Calculated properties

We ran GGA-PBEsol on a (010)-oriented slab of HfZrO$_{4}$ (HZO) (about 10 Å thick (on the ordered crystal's own axes), with Se for the outermost O) and found that its calculated lowest direct bandgap is 2.174 eV.
When orthorhombic potassium sodium chloride (KNa$_{2}$Cl$_{3}$) (Immm, #71) is calculated with HSE, the calculated lowest direct bandgap is 6.411 eV.
We ran GGA-PBE on the (11-20) surface plane of rhombohedral NaYS$_{2}$ (sodium yttrium sulfide) (R-3m, #166) (6.0 Å film) and found that its calculated lowest direct bandgap is 1.691 eV.
We ran HSE06@PBE on an atomically thin sheet of rhombohedral tungsten disulphide (2 layers) and found that its calculated lowest direct bandgap is 2.389 eV. When bulk WS2 (3R, R3m) is measured, the smallest direct gap is 2.06 eV (77 K, A exciton transition energy, exciton binding not added).
When an atomically thin sheet of rhombohedral indium gallium selenide (InGaSe$_{2}$) (R3m, #160) (4 layers) is calculated with r²SCAN+D3(BJ), the calculated lowest direct bandgap is 0.948 eV.
We ran r²SCAN on the (001) surface of rock-salt PbTe (Fm-3m) (9.8 Å film) and found that its calculated lowest direct bandgap is 1.123 eV. Measurements on bulk PbTe (rocksalt, Fm-3m) find a smallest direct gap of 0.32 eV (300 K).
When the (0001) surface of beta-Ge3N4 (P63/m) (6.2 Å film) is calculated with GGA-PBE, the calculated lowest direct bandgap is 1.222 eV.
We ran HSE on the (11-20) surface plane of trigonal scandium indium aluminum nitride (ScInAl$_{2}$N$_{4}$) (P3m1, #156) (6.6 Å film) and found that its calculated lowest direct bandgap is 2.572 eV.
We ran GGA-PBEsol on the (11-20) surface plane of trigonal lithium calcium gallium arsenide (LiCaGaAs$_{2}$) (P3m1, #156) (8.3 Å film) and found that its calculated lowest direct bandgap is 0.641 eV.
When hexagonal Ca$_{3}$S$_{2}$Se(11-20) (P-6m2, #187) (6.0 Å film) is calculated with HSE06@PBE, the calculated lowest direct bandgap is 2.766 eV.
When an atomically thin sheet of trigonal magnesium cadmium chloride (MgCd$_{2}$Cl$_{6}$) (P-31m, #162) (3 layers) is calculated with revPBE+D3(BJ), the calculated lowest direct bandgap is 4.136 eV.
When wurtzite zinc(II) oxide(10-10) (P6$_{3}$mc, #186) (8.4 Å film) is calculated with HSE06@PBE, the calculated lowest direct bandgap is 2.680 eV. As measured, bulk ZnO (wurtzite, P63mc) has a band gap of 3.4 eV (300 K).